Computed values

Task: estimate the HSE06 on r2SCAN geometries result for an O atom (neighbours Ga at 1.85 Å (which has 4 O), Zn at 1.90 Å (4 O), Zn at 1.97 Å (4 O); 3.88 Å from the defect) at interstitial H (charge -1; as H on metal; nearest metals Ga at 1.6 Å, Ga at 2.4 Å, Zn at 3.0 Å, Zn at 3.2 Å and Zn at 3.3 Å) in amorphous gallium-zinc oxide (1:2 Ga:Zn) (remark: such values missed their lab check; a learned potential made the glass; usually not the lowest form at this charge; includes a lasting rearrangement of the glass).
Answer: ¹⁷O quadrupolar coupling constant C_Q -6.48 MHz and quadrupole asymmetry parameter η 0.74

Q: What does dielectric-dependent range-separated hybrid r2SCAN give for substitutional Zn on the S site in freestanding 2H-MoS2 monolayer (remark: such values missed their lab check)?
A: The (+1/0) defect level above the top of the valence band is 0.71 eV, the (+1/0) defect level below the bottom of the conduction band is 2.04 eV, the defect level ε(+1/0) with respect to the vacuum level is -5.95 eV, the (0/-1) defect level above the top of the valence band is 2.06 eV, the (0/-1) defect level below the bottom of the conduction band is 0.69 eV and the defect level ε(0/-1) with respect to the vacuum level is -4.60 eV.

Task: estimate the r2SCAN+rVV10 result for the etch step Cl2(g) → Cl (on a further Si and its neighbour Si) + Cl (on the site's own Si), with the surface's Si-Si parted (the first reaction of Cl2 near the Si-Si chain bond of (*Si)(*SiF)2SiF) on fluorine-terminated silicon (110) with one Si-F bond per top-layer atom (1.25 nm² surface cell).
Answer: zero-point energy term ΔZPE in the reaction barrier from the adsorbed state 0.00 eV, zero-point correction to the barrier measured from the separated reactants 0.02 eV, ZPE(adsorbed reactant state) − ZPE(separated reactants) 0.02 eV and zero-point energy difference, product minus isolated reactants 0.03 eV

Task: estimate the HISS result for a complex of one sulfur vacancy and 2 fluorine atoms near the interface of amorphous HfO2 on single-layer MoS2 (1.5 Å from interface 1, on the MoS2 monolayer side) (remark: one site in one model; the defect moves or rebonds away from this site; includes a wider rearrangement of the stack; not checked against measurements).
Answer: binding energy (positive if bound) relative to 2 free F atoms (Fermi level at the VBM of monolayer MoS2) 8.67 eV

Q: What does r2SCAN+rVV10 give for HfS2:Br (space group P-3m1) with Br substituting 5.56% of S, [Br_S] = 1.7×10²¹ cm⁻³ (bulk, neutral dopants in a periodic supercell, pristine r2SCAN+rVV10 lattice constants, 3m site symmetry) (remark: not checked against measurements)?
A: The mean bond distance between the bromine atom and its first neighbours is 2.790 angstrom, the distance of Br from the ideal lattice position is 0.18 angstrom and the average nearest-neighbor distance of the replaced atom in the undoped crystal is 2.539 angstrom.

Task: estimate the (RPA+rSE)@PBEsol//r2SCAN+rVV10 result for the reaction O(surface) + H2S(g) → S(surface) + H2O(g) on initially bare tetragonal SrTiO3(001), SrO-ended, after replacing 5.0 O per nm² by S (1.21 nm² surface cell) (remark: not checked against measurements; rSE may overbind here).
Answer: avg. reaction energy, zero to current coverage -0.61 eV

Q: What does B3LYP-D4/C-PCM give for the first transition state in the aqueous cleavage of the Si-C bond of Si(OH)3-CH2SiH3 (a cluster model of SiC or SiCO) by water (6 further explicit waters, in pure water, associative path; at this point: Si-O forms)?
A: The Si–C_LG distance (LG: leaving group) is 1.857 angstrom, the imaginary frequency (absolute value) is 103 1/cm, the forming Si–O bond distance is 2.379 angstrom and the ∠(forming bond, bond to LG) is 83 degrees.

Task: estimate the optB88-vdW//rev-vdW-DF2 result for the reaction CH3CH(CH3)OH* → CH3CH(CH3)O* + H* on Mo(110) precovered with 2.3 acac per nm² (1.75 nm² cell, acac: acetylacetonate) (remark: the same calculation in rev-vdW-DF2 missed its lab check on clean surfaces' barriers; the layer has a lower arrangement that the search missed; the clean surface's cell may differ in width).
Answer: difference in gas-referenced transition-state energy between the covered and clean surfaces (covered − clean) 0.31 eV